Compound; Symmetry; Case; Theory; Remark; Result
HBiSe₂O₆; Cc; two-dimensional (2D) nanosheet, 1L; rVV10; doubtful; electron affinity χ 2.6 eV
La6Sn3N2; I4/mmm; -; GGA-PBEsol; -; average volume per atom 29 Å³/atom
CaZnAsCl; R3̄m; two-dimensional (2D) nanosheet, 1L; HSE06+D3; -; "mean NN distance 2.630 Å; thickness excluding van der Waals radii 9.807 Å; cell length a 4.126 Å"
NbPt2; Fmmm; -; HSE06; -; DOS within ~0.4 eV of EF 0.335 states/eV per atom